Calculated properties

rhombohedral In$_2$GaAlP$_4$ (No. 160) was studied in GW (G0W0@r²SCAN), where its calculated band gap equals 1.95 eV. Measurements on Al0.25Ga0.25In0.5P (alloy, F-43m) find a band gap of 2.25 eV (disordered alloy, at direct-indirect crossover composition).
Ni4Bi3PTe4 (P3m1) was studied in revTPSS (remark: doubtful: it includes the strain energy of another functional's geometry), where its mixing enthalpy with respect to P3m1 NiPTe and P3m1 NiBiTe equals 9.891 meV atom⁻¹.